TASK run on MnFe2PtNi2 [Pmmm, orthorhombic] finished: DOS near EF (about ±0.2 eV) = 0.604 states/eV per atom, degree of spin polarisation around EF = -57.35 %, max. atomic spin moment ms = 3.806 μB
GGA-PBEsol run on CeCu2Si2 [I4/mmm, tetragonal], at 8 GPa finished: DOS near EF (about ±0.2 eV) = 1.037 states/eV per atom
HSE run on FeNi2Ga [P4/mmm, tetragonal] finished: DOS near EF (about ±0.2 eV) = 0.235 states/eV per atom, degree of spin polarisation around EF = 8.24 %, max. atomic spin moment ms = 3.200 μB
GGA-PBEsol run on Ti2MnIr2PdAl2 [P-4m2, tetragonal] finished: DOS near EF (about ±0.2 eV) = 0.316 states/eV per atom
GGA-PBEsol run on Cd2Fe2Ge2N [C2/m] finished: DOS near EF (about ±0.2 eV) = 0.472 states/eV per atom
GGA-PBEsol run on Cu4Si [I4/m, tetragonal], -1% [110] uniaxial strain finished: DOS near EF (about ±0.2 eV) = 0.262 states/eV per atom, E_strained − E_unstrained = 0.566 meV atom⁻¹, uniaxial stress (tension positive) = -1.367 GPa
HSE run on W3Pt [Pm-3n, cubic], (001) biaxial strain, ε∥ = +2%, ε⊥ = 0 finished: DOS near EF (about ±0.2 eV) = 0.707 states/eV per atom
GGA-PBEsol run on Ba6CaAu [I4/mmm, tetragonal] finished: DOS near EF (about ±0.2 eV) = 1.333 states/eV per atom
r²SCAN run on Sc2AuAg [Pmma, orthorhombic] finished: DOS near EF (about ±0.2 eV) = 1.261 states/eV per atom
GGA-PBEsol run on Co5Pd4Ni [P3m1], +1% uniaxial strain along [1-100] (remark: doubtful) finished: DOS near EF (about ±0.2 eV) = 1.001 states/eV per atom, degree of spin polarisation around EF = -67.93 %, E_strained − E_unstrained = 0.996 meV atom⁻¹
WC run on Cu2Pb2PBi3 [C2, monoclinic] finished: DOS near EF (about ±0.2 eV) = 0.288 states/eV per atom
LDA run on CaFePtSi2 [I-4m2] finished: DOS near EF (about ±0.2 eV) = 0.427 states/eV per atom
r²SCAN+rVV10 run on Ta2ReS4Se2 [P3m1, trigonal] finished: DOS near EF (about ±0.2 eV) = 0.564 states/eV per atom, max. atomic spin moment ms = 0.602 μB
r²SCAN run on Ti5VAlC3 [R3m, rhombohedral], -1% [0001] uniaxial strain finished: DOS near EF (about ±0.2 eV) = 0.537 states/eV per atom, degree of spin polarisation around EF = 48.37 %, max. atomic spin moment ms = 1.335 μB
r²SCAN run on Y4TiN5 [I4/m, tetragonal] finished: DOS near EF (about ±0.2 eV) = 0.194 states/eV per atom
rSCAN run on gamma-ZrH finished: DOS near EF (about ±0.2 eV) = 0.447 states/eV per atom
r²SCAN run on ordered HgS0.5Se0.5 [Pmmn, orthorhombic] (remark: doubtful) finished: DOS near EF (about ±0.2 eV) = 0.417 states/eV per atom
LDA (VWN) run on NbSe [P4/nmm, tetragonal] finished: DOS near EF (about ±0.2 eV) = 0.978 states/eV per atom
WC run on VCuAl [P4/nmm] finished: DOS near EF (about ±0.2 eV) = 0.554 states/eV per atom
AM05 run on VGe2 [I4/mmm, tetragonal] finished: DOS near EF (about ±0.2 eV) = 0.427 states/eV per atom, Fermi-surface average of vF = 4.874 10⁵ m/s
HSE run on Ti5MoRh4 [P4/mmm, tetragonal] finished: DOS near EF (about ±0.2 eV) = 0.597 states/eV per atom
r²SCAN run on Pd5Pt [P-62m, hexagonal], constrained to the Pd5Ni lattice finished: DOS near EF (about ±0.2 eV) = 2.049 states/eV per atom, polycrystalline shear modulus in the Voigt-Reuss-Hill approximation = 42.82 GPa, E_VRH = 121.3 GPa, C11 = 311.7 GPa, C12 = 242.4 GPa, C13 = 182.6 GPa
HSE run on MgMnCuPt [F-43m, cubic] (remark: not the ground state) finished: DOS near EF (about ±0.2 eV) = 0.313 states/eV per atom, degree of spin polarisation around EF = -15.06 %, max. atomic spin moment ms = 4.430 μB
optB88-vdW run on RuPdNi2B2 [Fmm2, orthorhombic], (010) biaxial strain, ε = -0.8% (remark: doubtful: the average over energy may be far from the value at the Fermi level itself, and can even change the other way) finished: DOS near EF (about ±0.2 eV) = 0.496 states/eV per atom